Computed values

Co5PdHfGe4 in Amm2; HISS; electronic density of states near the Fermi level (within about 0.4 eV) 0.311 states/eV per atom; formation energy referenced to the P-6m2 phases of Co6HfGe4 and Pd6HfGe4 55.00 meV per atom
MnRhNiAl in F-43m, (110) surface, 8.3 Å film; DFT (PBEsol); electronic density of states near the Fermi level (within about 0.2 eV) 0.538 states/eV per atom; degree of spin polarisation around E_F -10.09 %; largest local spin magnetic moment μ_spin 3.736 μ_B
intermetallic Pd5AgAu2 in No. 65; DFT (PBEsol); mean atomic volume 15.4 Å³ per atom
(1 0 0)-oriented intermetallic Mg2Ga2Al3 surface in No. 12, film 14.2 angstroms in thickness; DFT (LDA); WF 4.15 eV
KTlAu2Te2 in P-3m1, (11-20) surface, 9.3 Å film; MS0 (remark: doubtful: it includes the strain energy of another functional's geometry); surface energy per unit area 0.27 J m-2
RbNaPtF6 in P312, neutral F vacancy, 27-atom cell; DFT (PBEsol); M_tot per cell 1 μ_B; largest local spin magnetic moment μ_spin 0.405 μ_B
Ga3In5Te2Se6 in No. 1, point defect Cd_In (site 1 of 5), substitution level 1/10; rVV10; computed energy of the lowest unoccupied state relative to the highest occupied state 0.000 eV
(10-10)-oriented intermetallic Ca2PdAl3 surface in No. 194, film 14.5 angstroms in thickness; DFT (r2SCAN); surface energy per unit area 0.87 J m-2